NiGaCr4Se8 in F-43m, evaluated at temperature T = 600 K by r2SCAN meta-GGA → frequency below which heat is carried in 100 nm grains (50%) 60 cm-1, frequency below which heat is carried in 100 nm grains (90%) 127 cm-1
BaCo(SeO3)2 in Pnma, evaluated at temperature T = 300 K by r²SCAN+U → frequency below which heat is carried in 100 nm grains (50%) 48 cm-1, frequency below which heat is carried in 100 nm grains (90%) 156 cm-1
CaSnS3 in R-3, evaluated at temperature T = 600 K by r2SCAN meta-GGA → frequency below which heat is carried in 100 nm grains (50%) 53 cm-1, frequency below which heat is carried in 100 nm grains (90%) 152 cm-1
MgGaON in Pca21, evaluated at temperature T = 600 K by r2SCAN meta-GGA → frequency below which heat is carried in 100 nm grains (50%) 131 cm-1, frequency below which heat is carried in 100 nm grains (90%) 277 cm-1